Calculated properties

* Mg3Mn3Se4Te2 in P3m1, trigonal: PBEsol (remark: not the ground state) wavenumber of the lowest-lying optical phonon at the Brillouin zone centre (negative if imaginary) 20.90 cm^-1
* scandium tin telluride ScSnTe in P4/nmm, tetragonal, (001)-plane biaxial strain: -1%: r2SCAN wavenumber of the lowest-lying optical phonon at the Brillouin zone centre (negative if imaginary) 31.11 cm^-1
* Cd3SSeTe in Imm2, orthorhombic: r2SCAN wavenumber of the lowest-lying optical phonon at the Brillouin zone centre (negative if imaginary) 35.48 cm^-1
* LaInAl3 in I4mm: PET-MAD-S 1.6 (machine-learned potential) wavenumber of the lowest-lying optical phonon at the Brillouin zone centre (negative if imaginary) 64.48 cm^-1
* Li-Hf-Pd-Al compound LiHfPdAl in F-43m, cubic: PBEsol wavenumber of the lowest-lying optical phonon at the Brillouin zone centre (negative if imaginary) 168.7 cm^-1, mean high-frequency relative permittivity 20.02, long-wavelength refractive index n_∞ averaged over polarisation directions 4.475, birefringence (n_e − n_o) 0.000
* strontium gold phosphide Sr2AuP in R3m, rhombohedral: PBEsol wavenumber of the lowest-lying optical phonon at the Brillouin zone centre (negative if imaginary) 60.59 cm^-1
* BaCu2GeS4 in P3121, trigonal, under 1 GPa: r2SCAN wavenumber of the lowest-lying optical phonon at the Brillouin zone centre (negative if imaginary) 48.76 cm^-1, mean high-frequency relative permittivity 7.033, long-wavelength refractive index n_∞ averaged over polarisation directions 2.652
* Ti3Mo2 in R-3m, +2% biaxial strain in the (0001) plane, other dimensions held: EAM (force field) wavenumber of the lowest-lying optical phonon at the Brillouin zone centre (negative if imaginary) 160.9 cm^-1
* ZrMo2O8 in P-3m1: r²SCAN+D3(BJ) wavenumber of the lowest-lying optical phonon at the Brillouin zone centre (negative if imaginary) 17.75 cm^-1
* Sc2Co in I4/mcm: HSE06 wavenumber of the lowest-lying optical phonon at the Brillouin zone centre (negative if imaginary) 124.1 cm^-1
* Mg2NbPd3 in P4/mmm, +2% biaxial strain in the (100) plane: PBEsol wavenumber of the lowest-lying optical phonon at the Brillouin zone centre (negative if imaginary) 77.13 cm^-1
* tantalum germanide TaGe2 in Fddd, orthorhombic: HSEsol wavenumber of the lowest-lying optical phonon at the Brillouin zone centre (negative if imaginary) 107.7 cm^-1